Calculated properties

Calculations on Sc4Ca3O9 in R3 with DFT (r2SCAN) yield a magnetization M of 0.0 Bohr magnetons per atom. With DFT (r2SCAN), we obtain for Au3Ag3Li in Cmmm a magnetization M of 0.0 Bohr magnetons per atom.